According to r²SCAN, a (103)-oriented tetragonal YbHCl surface [P4/nmm] (YbCl-terminated, with H beneath) has a surface formation energy of 0.50 J/m^2.

According to r²SCAN, the (010) surface of Sr4RhTaO8 [Cmmm] (ending in 2 O over 2 Sr) has a surface formation energy of 0.83 J/m^2.

At the r²SCAN level, a (11$\bar{2}$0)-oriented rhombohedral ZnP$_{2}$N$_{4}$ surface [R$\bar{3}$] (ZnP$_{2}$-terminated, with 6 N beneath) shows a surface formation energy of 1.94 J/m^2.

At the r²SCAN+U level, a (001)-oriented trirutile Ta$_{2}$VO$_{6}$ surface (terminated by half a layer of VO$_{2}$, with TaO$_{2}$ beneath) shows a surface formation energy of 1.61 J/m^2.

At the r²SCAN+rVV10 level, a (103)-oriented tetragonal La$_{7}$GaBi$_{2}$N$_{2}$ surface [I4/mmm] (terminated by half a layer of La, with Bi beneath) shows a surface formation energy of 1.11 J/m^2.

According to r²SCAN, a (0001)-oriented Ni$_{3}$In$_{2}$S$_{2}$ shandite surface (terminated by half a layer of In, with S beneath) has a surface formation energy of 0.59 J/m^2.

At the r²SCAN level, a (010)-oriented monoclinic CaPb$_{2}$UO$_{6}$ surface [P2$_{1}$/c] (O-terminated, with O beneath) shows a surface formation energy of 0.63 J/m^2.

According to r²SCAN+rVV10, the (0001) surface of HgP2 [P63/mmc] (ending in half a plane of Hg over P) has a surface formation energy of 0.45 J/m^2.

At the r²SCAN level, the (011) surface of CaAg2 [Imma] (ending in Ag over CaAg) shows a surface formation energy of 0.76 J/m^2.

According to r²SCAN, a (001)-oriented orthorhombic Sr$_{2}$RuO$_{5}$ surface [Pnma] (Sr-terminated, with O beneath) has a surface formation energy of 0.55 J/m^2.

According to r²SCAN, a (100)-oriented monoclinic AgSnF$_{5}$ surface [C2/c] (F-terminated, with F and AgSnF beneath) has a surface formation energy of 0.22 J/m^2.

According to r²SCAN, a (210)-oriented orthorhombic TiIrP surface [Pnma] (P-terminated, with Ti beneath) has a surface formation energy of 1.67 J/m^2.

According to r²SCAN, the (021) facet of orthorhombic Ta$_{2}$O$_{5}$ (tantalum(V) oxide) [Pbam] (O-terminated, with TaO beneath) has a surface formation energy of 0.61 J/m^2.

At the r²SCAN level, the (010) surface of Na2UTeO7 [Ama2] (ending in half a plane of Na2Te2 over O and 2 O) shows a surface formation energy of 1.07 J/m^2.

According to r²SCAN, the (111) surface of LiAuS [Fddd] (ending in half a plane of Au over Li) has a surface formation energy of 0.66 J/m^2.

According to r²SCAN, a (10$\bar{1}$0)-oriented hexagonal UPdSn surface [P6$_{3}$/mmc] (PdSn-terminated, with 2 U beneath) has a surface formation energy of 1.29 J/m^2.

At the r²SCAN level, a (010)-oriented orthorhombic Zr$_{3}$InN surface [Cmcm] (terminated by half a layer of In, with 2 Zr beneath) shows a surface formation energy of 1.82 J/m^2.

According to r²SCAN, a (110)-oriented orthorhombic ThCo surface [Cmcm] (Th-terminated, with Co beneath) has a surface formation energy of 1.63 J/m^2.

According to r²SCAN, the (102) surface of rutile-type PdF2 [P42/mnm] (ending in F over Pd) has a surface formation energy of 0.81 J/m^2.

At the r²SCAN level, a (001)-oriented monoclinic Gd$_{5}$Ir$_{2}$ surface [C2/c] (GdIr-terminated, with Gd beneath) shows a surface formation energy of 1.19 J/m^2.

According to r²SCAN+rVV10, a (013)-oriented orthorhombic Rb$_{2}$CuBr$_{3}$ surface [Pnma] (terminated by 2 Br, with RbBr beneath) has a surface formation energy of 0.30 J/m^2.

At the r²SCAN level, a (10$\bar{1}$2)-oriented hexagonal MgGa$_{2}$ surface [P6$_{3}$/mmc] (Ga-terminated, with Ga and 2 Mg beneath) shows a surface formation energy of 0.83 J/m^2.

According to r²SCAN+rVV10, a (001)-oriented triclinic C$_{20}$H$_{44}$Li$_{2}$N$_{4}$ surface [P$\bar{1}$] (H-terminated, with H (out of CH$_{2}$), CH (out of CH$_{2}$), H (out of CH$_{2}$), CH, CH (out of CH$_{2}$) and 2 H beneath) has a surface formation energy of 0.11 J/m^2.

At the r²SCAN level, a (110)-oriented cubic TaNi$_{4}$Pd surface [F$\bar{4}$3m] (terminated by half a layer of Ni, with TaNi$_{2}$Pd beneath) shows a surface formation energy of 2.66 J/m^2.

According to r²SCAN, the (100) facet of monoclinic Na$_{2}$NbO$_{2}$(AsO$_{4}$) [C2/c] (terminated by half a layer of Na, with O beneath) has a surface formation energy of 0.51 J/m^2.

At the r²SCAN level, a (001)-oriented orthorhombic BaCu$_{2}$Ge$_{2}$O$_{7}$ surface [Pnma] (terminated by 2 O, with 2 Cu beneath) shows a surface formation energy of 1.03 J/m^2.

At the r²SCAN level, the (110) surface of SrCu9Sn4 [I4/mcm] (ending in half a plane of Sr over Sn) shows a surface formation energy of 1.08 J/m^2.

At the r²SCAN level, the (100) facet of orthorhombic PbZrO$_{3}$ (lead zirconium oxide) [Amm2] (terminated by half a layer of PbO, with ZrO$_{2}$ beneath) shows a surface formation energy of 0.92 J/m^2.

According to r²SCAN, a (10$\bar{1}$0)-oriented hexagonal Sc$_{3}$Ru$_{3}$Ge$_{2}$B surface [P$\bar{6}$2m] (Sc-terminated, with Ge beneath) has a surface formation energy of 1.94 J/m^2.

At the r²SCAN level, the (001) surface of W3Mo [P4/mmm] (ending in half a plane of WMo over 2 W) shows a surface formation energy of 4.12 J/m^2.

According to r²SCAN, the (10-2) surface of CuNbTe2 [P21/m] (ending in Te (out of CuTe) over Cu (out of CuTe) and Nb) has a surface formation energy of 0.41 J/m^2.

According to r²SCAN+U+rVV10, the (001) facet of monoclinic CrBr$_{2}$ (chromous bromide) [C2/m] (Br-terminated, with Cr beneath) has a surface formation energy of 0.11 J/m^2.